crystal, system, theory, remark, (+1/-1) charge transition level above the Si VBM [eV], E_CBM(Si) − ε(+1/-1) [eV], "trap energy E_T − E_V for the +1/-1 transition, with respect to the a-HfSiO4 valence band [eV]", E_CBM(a-HfSiO4) − ε(+1/-1) [eV]
H_i in the interfacial region of HfSiO4 on Si(001), "within amorphous HfSiO4, 7.6 Å from interface 2 (Si (001), lower face, against HfSiO4), bonding to 1 O for Q = +1 and to 1 Si for Q = -1", HSE06 hybrid DFT, one site in one model; this method missed its lab check, 0.44, 0.68, 3.58, 2.32